DFT results

MS2 predicts that a sheet of GeSe has an electron affinity (EA) of 3.32 eV. DFT-LDA gives a nanosheet of BN (in-plane strain: +3%, biaxial) an electron affinity (EA) of 1.88 eV. DFT (PBE) gives a nanosheet of SnSSe (remark: doubtful) an electron affinity (EA) of 5.36 eV. PW91 predicts that a nanosheet of GeSSe (remark: doubtful) has an electron affinity (EA) of 5.51 eV. MS2 predicts that a nanosheet of InSbTe3 (in-plane strain: +1.6%, biaxial) (remark: doubtful) has an electron affinity (EA) of 4.98 eV. DFT (PBEsol) gives a nanosheet of WS2 an electron affinity (EA) of 3.78 eV. HSE06 hybrid DFT gives a nanosheet of SnZrS4 an electron affinity (EA) of 6.07 eV. optB86b-vdW predicts that a nanosheet of ZrHfS2Se2 (in-plane strain: -2%, biaxial) has an electron affinity (EA) of 5.37 eV. HSE06@PBE gives a sheet of SnS an electron affinity (EA) of 2.86 eV. DFT (PBE) gives a sheet of ScSb3Se2Te4 (+4.8% uniaxial strain in its plane, at right angles to a shortest lattice vector, other dimensions held) (remark: doubtful) an electron affinity (EA) of 4.25 eV. DFT (PBEsol) predicts that a sheet of As4Se3S3 (+2% uniaxial strain along a shortest lattice vector) (remark: doubtful: it relaxed to a cell whose proportions differ from the given one's by over 8%) has an electron affinity (EA) of 3.70 eV. HSE06 hybrid DFT gives a nanosheet of AlPN2 (in-plane strain: -0.8%, biaxial) an electron affinity (EA) of 3.91 eV. HSE06@PBE gives a nanosheet of AlCl3 (in-plane strain: +1%, biaxial) an electron affinity (EA) of 2.11 eV. DFT-LDA predicts that a nanosheet of GaSe has an electron affinity (EA) of 3.73 eV. HSE06@PBE predicts that a nanosheet of PtHf2S5Se (uniaxial ΔL/L_0 = -1% along the in-plane direction orthogonal to a shortest lattice vector) (remark: doubtful) has an electron affinity (EA) of 4.62 eV. PBE+D3(BJ) predicts that a sheet of Ge2CO2 (-3% biaxial strain in its plane) has an electron affinity (EA) of 5.66 eV.